Simulation summary

Formula; Space group; Theory; Surface energy [J/m²]
cubic spinel trigermanium tetranitride (310); -; r²SCAN; 2.00
tetragonal Ni12Fe3Nb (100); #123; r²SCAN; 2.56